{"formula": "five-coordinate site of α-AlF₃(011̄2)", "case": "ligand transfer F* + B(CH3)3 → CH3* + BF(CH3)2, which hands CH3 to a top Al atom (originally bonded to 5 F), 1.92 nm² cell", "xc": "r2SCAN+rVV10", "product-state length of the new C-Al bond [Å]": 1.96}